With PET-OMAD-S (machine-learned potential), we obtain for AlSe (aluminum monoselenide) [P6₃/mmc, No. 194] (remark: doubtful: it includes the strain energy of another functional's geometry) a formation energy per atom of -0.34 eV atom⁻¹. Calculations on Pb3Si5 [I-42m] with HSE06 yield a formation energy per atom of 0.36 eV atom⁻¹. Calculations on AlNiRuMg [F-43m, No. 216] with HSE06 yield a second-order elastic constant C44 of 106.5 GPa, an isotropic Poisson ratio (VRH) of 0.245, a longitudinal acoustic velocity (polycrystalline average) of 6.561 km/s, a transverse acoustic velocity vT in polycrystalline form of 3.815 km/s and an elastic Debye temperature θD of 534.7 K. With r²SCAN, we obtain for WSc₅YO₁₂ [P1, No. 1] ((001) biaxial strain, ε = +2%) a frequency of the lowest Γ-point optical mode (negative values denote imaginary frequencies) of 112.7 cm⁻¹, a one-third of the trace of the high-frequency dielectric tensor of 4.698 and a n_avg (long-wavelength limit, mean over directions) of 2.167. With LC-ωPBE, we obtain for In2AlAsSb2 [P3m1] (+2% biaxial strain in the (0001) plane) a calculated band gap of 4.51 eV. Calculations on ScSb₂Se₃SBr [Cm, No. 8] with optB88-vdW (remark: doubtful: it includes the strain energy of another functional's geometry) yield a formation energy per atom of -0.91 eV atom⁻¹. Calculations on PbSr₆O₈ [Fm-3m, No. 225] with r²SCAN (remark: without LO-TO splitting) yield a maximum zone-center phonon frequency (no LO-TO splitting) of 455 cm⁻¹. With PBE0+SOC, we obtain for HgIn2PbCl4 [C2/m] a calculated band gap of 2.40 eV. Calculations on ordered Hf₀.₅Zr₀.₅S₁.₅Se₀.₅ [Pm, No. 6] with GLLB-SC (remark: doubtful) yield an electron effective mass m* of 0.70 m_e. With r²SCAN, we obtain for AuScSe₂ [R3m, No. 160] a harmonic mean of the directional hole effective masses of 0.319 m_e. Calculations on CaInLiS3 [C2/m] with r²SCAN yield a volumetric mass density of 3.547 g/cm³, a mean nearest-neighbour distance of 2.588 angstrom, a lattice parameter a of 16.43 angstrom, a b of 3.793 angstrom, a c of 7.991 angstrom and a conventional unit cell angle β of 104.1 °. With PET-OMAD-S (machine-learned potential), we obtain for AuK₂Cs₃Sb₂ [R-3m, No. 166] ((0001) biaxial strain, ε = -1.2%) a total energy per atom referenced to zero strain of 1.468 meV per atom and an avg. in-plane stress (+ = tension) of -0.511 GPa.